Q: What does LAK on r²SCAN geometries give for an O atom (bonded to 3 Ga; 2.35 Å from the defect) at interstitial H (charge -1; as a hydroxyl; nearest metals Ga at 2.4 Å, Ga at 2.5 Å, Ga at 2.6 Å, Ga at 3.1 Å and Ga at 3.2 Å) in a-GaZnO (Ga:Zn = 5:1) (remark: such values missed their lab check; a learned potential made the glass; metals trap two of the electrons; includes a lasting rearrangement of the glass)?
A: The oxygen-17 quadrupolar coupling C_Q is 5.53 MHz.

Task: estimate the HSE06 on r²SCAN geometries result for an O atom (bonded to 2 In and 2 Zn; 2.77 Å from the defect) at interstitial H (charge +1; as a hydroxyl; nearest metals Zn at 2.4 Å, Zn at 2.5 Å, Zn at 2.5 Å, In at 2.6 Å and Zn at 2.6 Å) in a-InZnO (In:Zn = 1:2) (remark: such values missed their lab check; a learned potential made the glass).
Answer: oxygen-17 quadrupolar coupling C_Q 2.58 MHz

Task: estimate the HSE06 on r²SCAN geometries result for an O atom (bonded to 1 In and 2 Ga; 3.94 Å from the defect) at interstitial H (charge -1; as H on metal; nearest metals Ga at 1.5 Å, In at 2.3 Å, Ga at 3.4 Å, Ga at 3.7 Å and Zn at 3.8 Å) in amorphous In-Ga-Zn oxide (In:Ga:Zn = 3:2:1) (remark: such values missed their lab check; a learned potential made the glass; usually not the lowest form at this charge; includes a lasting rearrangement of the glass).
Answer: oxygen-17 quadrupolar coupling C_Q 4.92 MHz

Q: What does r²SCAN give for an O atom (bonded to 1 Ga and 3 Zn at 1.84 to 2.09 Å) in a-GaZnO (Ga:Zn = 1:5) (pristine, quenched model 6) (remark: such values missed their lab check; a learned potential made the glass; the sign means little, as η is near 1)?
A: The oxygen-17 quadrupolar coupling C_Q is 3.12 MHz and the ηQ is 0.90.

Task: estimate the HSE06 on r²SCAN geometries result for an O atom (bonded to 3 In and 1 Zn at 2.05 to 2.28 Å) in amorphous In-Zn oxide (In:Zn = 5:1) (defect-free, quenched sample 6) (remark: such values missed their lab check; a learned potential made the glass).
Answer: oxygen-17 quadrupolar coupling C_Q 2.64 MHz

Q: What does LAK on r²SCAN geometries give for an O atom (bonded to 2 Ga; to 3 Ga without the defect; 3.84 Å from the defect) at interstitial H (charge -1; as a hydroxyl; nearest metals Ga at 2.4 Å, Ga at 2.4 Å, Ga at 2.9 Å, Ga at 3.3 Å and Ga at 3.4 Å) in amorphous Ga₂O₃ (remark: such values missed their lab check; a learned potential made the glass; metals trap two of the electrons; includes a lasting rearrangement of the glass)?
A: The oxygen-17 quadrupolar coupling C_Q is 4.72 MHz.

Task: estimate the LAK on r²SCAN geometries result for an O atom (bonded to 2 Ga and 2 Zn; 3.36 Å from the defect) at an O vacancy (charge +2; the missing O was bonded to 3 Ga and 1 Zn; nearest metals Ga at 2.1 Å, Ga at 2.3 Å, Ga at 2.3 Å, Zn at 2.4 Å and Ga at 3.0 Å) in amorphous multicomponent oxide with In, Ga and Zn cations in a mole ratio of 1:3:2 (remark: such values missed their lab check; a learned potential made the glass).
Answer: oxygen-17 quadrupolar coupling C_Q 0.63 MHz

Q: What does LAK on r²SCAN geometries give for an O atom (bonded to 2 In and 1 Ga; 2.85 Å from the defect) at interstitial H (charge +1; as a hydroxyl; nearest metals Ga at 2.4 Å, Ga at 2.6 Å, Ga at 2.8 Å, In at 3.1 Å and Zn at 3.1 Å) in amorphous In-Ga-Zn oxide (In:Ga:Zn = 2:1:1) (remark: such values missed their lab check; a learned potential made the glass)?
A: The oxygen-17 quadrupolar coupling C_Q is 5.20 MHz.

Task: estimate the r²SCAN result for an O atom (bonded to 1 Ga and 2 Zn at 1.90 to 1.98 Å) in amorphous In-Ga-Zn oxide (In:Ga:Zn = 1:4:1) (defect-free, quenched sample 3) (remark: such values missed their lab check; a learned potential made the glass).
Answer: oxygen-17 quadrupolar coupling C_Q 3.68 MHz and ηQ 0.69

Q: What does HSE06 on r²SCAN geometries give for an O atom (bonded to 1 In and 3 Zn; to 1 In, 1 Ga and 2 Zn without the defect; 1.92 Å from the defect) at an O vacancy with two H 3.6 and 3.9 Å away (charge +2; as one H on metal and a hydroxyl; the missing O was bonded to 1 In and 3 Zn; the metals nearest to the vacant site are Zn at 1.7 Å, Zn at 2.2 Å, Zn at 2.2 Å, In at 2.5 Å and Zn at 3.0 Å) in amorphous In-Ga-Zn oxide (In:Ga:Zn = 2:1:3) (remark: such values missed their lab check; a learned potential made the glass)?
A: The oxygen-17 quadrupolar coupling C_Q is 1.65 MHz.

Q: What does LAK on r²SCAN geometries give for an O atom (bonded to 1 In and 2 Ga; to 1 In and 3 Ga without the defect; 3.33 Å from the defect) at an O vacancy holding one H (charge +1; as H on metal; the missing O was bonded to 1 In and 2 Ga; nearest metals Ga at 1.8 Å, Ga at 1.9 Å, In at 2.1 Å, Ga at 3.0 Å and Ga at 3.3 Å) in a-InGaO (In:Ga = 1:2) (remark: such values missed their lab check; a learned potential made the glass)?
A: The oxygen-17 quadrupolar coupling C_Q is 2.82 MHz.

Task: estimate the LAK on r²SCAN geometries result for an O atom (bonded to 3 Ga; 3.22 Å from the defect) at an O vacancy holding one H (charge +1; as H on metal; the missing O was bonded to 3 Ga; nearest metals Ga at 1.9 Å, Ga at 2.1 Å, Ga at 2.4 Å, Ga at 3.4 Å and Ga at 3.6 Å) in a-InGaO (In:Ga = 1:5) (remark: such values missed their lab check; a learned potential made the glass; includes a lasting rearrangement of the glass).
Answer: oxygen-17 quadrupolar coupling C_Q 3.54 MHz